First-principles data

Task: estimate the r²SCAN result for Mn2PtGa (P4/mmm).
Answer: worst-axis ρ_0λ 24.5 ×10⁻¹⁶ Ω m²

Task: estimate the r²SCAN result for Y2Ir4Ge3Si (P-4m2).
Answer: worst-axis ρ_0λ 44.8 ×10⁻¹⁶ Ω m²

Q: What does r²SCAN give for Pt5CdGe (P4/mmm)?
A: The worst-axis ρ_0λ is 10.4 ×10⁻¹⁶ Ω m².

Task: estimate the r²SCAN result for Ti5Sb3 (P63/mcm).
Answer: worst-axis ρ_0λ 39.0 ×10⁻¹⁶ Ω m² and spin polarization of the current -35 %